Computed values

orthorhombic Pm2UO6 (Immm) by r2SCAN shifted to the HSE06 gap => refractive index at long wavelengths 2.27, electronic permittivity 5.16, refractive index at 589 nm 2.37, birefringence at long wavelengths 0.040, birefringence at 589 nm 0.042, Abbe number 16
trigonal SmTbCF2 (P3m1) by r2SCAN shifted to the HSE06 gap => refractive index at long wavelengths 2.55, electronic permittivity 6.51, refractive index at 589 nm 3.15, birefringence at long wavelengths 0.268, birefringence at 589 nm 0.584, onset of direct absorption at 1 per μm 1.88 eV
rhombohedral ScRhF6 (R-3) by r2SCAN shifted to the HSE06 gap => refractive index at long wavelengths 1.62, electronic permittivity 2.63, refractive index at 589 nm 1.64, birefringence at long wavelengths 0.020, birefringence at 589 nm 0.023, Abbe number 46
monoclinic AgScSe2 (Cm) by r2SCAN shifted to the HSE06 gap => refractive index at long wavelengths 2.98, electronic permittivity 8.90, refractive index at 589 nm 3.51, birefringence at long wavelengths 0.165, birefringence at 589 nm 0.227, onset of direct absorption at 1 per μm 2.21 eV